First-principles data

gaseous Zr(OMe)2, name: dimethoxozirconium
functional: binary-encounter-Bethe (BEB) theory on G0W0 levels//ωB97X-D3(BJ)
remark: not checked against measurements; a ground state's spin is unsure; spin-contaminated
maximum total electron-impact ionization cross section: 16.0 Å²
electron energy at which the ionization cross section peaks: 70 eV

antipolar Pbca phase of Hf$_{0.5}$Zr$_{0.5}$O$_{2}$ with Ba substituted on 3.12% of the cation sites and 1.56% of the O sites vacant for charge compensation, epitaxially strained to the (111) plane of the polar phase at -2% biaxial strain, in its own lowest-energy orientation, single Zr$_{16}$Hf$_{15}$BaO$_{63}$ SQS
functional: HSE06 on r2SCAN+rVV10 geometries
remark: not checked against measurements
ΔE relative to the polar Pca2_1 film: -25.3 meV per formula unit